{"compound": "Ta2W2C3Si", "space_group": "C2/m", "method": "PET-MAD-S 1.6 (machine-learned potential)", "K_0 [GPa]": 258}